DFT results

Q: What does DFT (r2SCAN) give for MgCdO2 [I-42d]?
A: The theoretical density is 5.061 g/cm^3, the average distance from each atom to its closest neighbor is 2.028 Å, the cell length a is 4.856 Å, the c is 9.390 Å and the shortest Cd–X distance (X any atom) is 2.202 Å.

Task: estimate the DFT (r2SCAN) result for Mg2PdSi2 [P4/mbm].
Answer: theoretical density 4.191 g/cm^3, average distance from each atom to its closest neighbor 2.530 Å, cell length a 6.293 Å, c 4.226 Å and mean distance between the palladium site and the 4 closest atoms 2.453 Å

Q: What does DFT (r2SCAN) give for Pt6SnPb5 [R32]?
A: The theoretical density is 14.65 g/cm^3, the average distance from each atom to its closest neighbor is 2.771 Å, the cell length a is 7.430 Å, the c is 16.54 Å, the average distance from Sn to its 6 nearest neighbors is 2.746 Å and the average distance from Pb to its 6 nearest neighbors is 2.854 Å.

Task: estimate the DFT (r2SCAN) result for AuInTe2 [R3m].
Answer: theoretical density 6.908 g/cm^3, average distance from each atom to its closest neighbor 2.750 Å, cell length a 4.589 Å, c 22.42 Å and mean distance between the gold site and the 4 closest atoms 2.817 Å

Q: What does DFT-PBEsol give for LaAl2In3Te6 [Cm]?
A: The theoretical density is 6.053 g/cm^3, the average distance from each atom to its closest neighbor is 2.933 Å, the cell length a is 7.367 Å, the b lattice parameter is 12.88 Å, the c is 7.945 Å and the β angle of the conventional unit cell is 108.5 °.

Q: What does DFT (r2SCAN) give for NaCd2InBr6 [R3]?
A: The theoretical density is 4.539 g/cm^3, the average distance from each atom to its closest neighbor is 2.824 Å, the cell length a is 7.503 Å, the c is 18.96 Å and the average distance from Cd to its 6 nearest neighbors is 2.793 Å.

Task: estimate the rVV10 result for Eu4AgAs [Cmmm].
Answer: theoretical density 7.020 g/cm^3, average distance from each atom to its closest neighbor 3.215 Å, cell length a 5.307 Å, b lattice parameter 13.26 Å, c 5.317 Å and mean distance between the europium site and the 3 closest atoms 3.217 Å

Task: estimate the DFT (r2SCAN) result for La4Se3S [Pm-3m].
Answer: theoretical density 6.166 g/cm^3, average distance from each atom to its closest neighbor 3.028 Å, cell length a 6.056 Å and mean distance between the lanthanum site and the 6 closest atoms 3.028 Å